PBEsol run on monoclinic In2ZnTe2 (No. 11) finished: mean distance from the Zn site to its 5 nearest neighbours = 2.665 Å